Computed values

UCr₆S₈ (R3̄, #148) / r2SCAN / mean Bader basin volume (Cr): 10.7 Å³ / mean Bader basin volume (U): 22.3 Å³ / mean Bader basin volume (S): 23.3 Å³
Mo₄Gd₄O₁₁ (Pbam, #55) / r2SCAN+U / distance to the next valence band of its spin: 0.01 eV
Ga₄InZn₃Ca₂ (P4̄m2, #115) / r2SCAN / bulk modulus: 63 GPa
Ga₄Sb₂O₉ (Pbam, #55) / r2SCAN + spin-orbit coupling / valence spin splitting: 0.00 meV / valence spin splitting coefficient α: 0.00 eV Å / conduction spin splitting: 0.00 meV / conduction spin splitting coefficient α: 0.00 eV Å
RuFeMnV (F4̄3m, #216) / r2SCAN / states at the Fermi level per eV per atom of its element (V 3d): 0.83 / states at the Fermi level per eV per atom of its element (Mn 3d): 0.66 / states at the Fermi level per eV per atom of its element (Fe 3d): 1.06 / states at the Fermi level per eV per atom of its element (Ru 4d): 0.73
InLaTe₂ (Amm2, #38) / r2SCAN+rVV10 shifted to the HSE06 gap / refractive index at 589 nm (along a): 2.38 / refractive index at 589 nm (along b): 2.97 / refractive index at 589 nm (along c): 4.79
Cu2As (P4/nmm) / r2SCAN / interband ε2 (3 eV): 19 / interband ε2 (5 eV): 8.8
CrSc₃Na₄O₈ (R3̄m, #166) / r2SCAN+U / energy above hull: 18 meV/atom / density: 3.75 g/cm³
Pt₉TiHf₂ (P4/mmm, #123) / r2SCAN / shear modulus: 119 GPa / Young's modulus: 309 GPa / Poisson ratio: 0.30 / density: 19 g/cm³ / hydrostatic bulk modulus: 253 GPa / universal anisotropy index: 0.19
Pu₃ICl₇ (P3m1, #156) / r2SCAN+rVV10 / net moment: 1.45 μB per atom
V₁₀Si₆N (P3̄1m, #162) / r2SCAN / site moments (N): -0.03 μB
Ag₆SrP₂ (P4/mmm, #123) / r2SCAN / shear modulus: 29.8 GPa / Young's modulus: 79.8 GPa / Poisson ratio: 0.34 / density: 7.84 g/cm³ / hydrostatic bulk modulus: 83.5 GPa / universal anisotropy index: 0.18